DFT results

compound  symmetry  case  method  calculated electronic band gap [eV]
Hf3Si3N8  P-6  on the lattice of Ge3Si3N8  BLYP  1.42